{"formula": "cubic Y2O3", "sg": "Ia-3", "case": "Sc on Y's site, in its lowest form at each charge", "xc": "HSE", "remark": "the supercell may bias an open shell's anisotropy; it may have changed its form; not checked against measurements", "change in formation energy at +2% biaxial strain in the (001) plane in the most favourable orientation (charge +1, Fermi level at the valence band top) [meV]": 20}
{"formula": "cubic gallium(III) arsenide", "case": "Ga_As-O_As, ground-state structure at each charge state q", "xc": "HSE", "remark": "the spin is unsure; it may have changed its form", "change in formation energy at +2% biaxial strain in the (001) plane in the most favourable orientation (charge +1, Fermi level at the valence band top) [meV]": 55, "change in formation energy at -1% strain under uniaxial stress along [110] in the most favourable orientation (charge +1, Fermi level at the valence band top) [meV]": -89}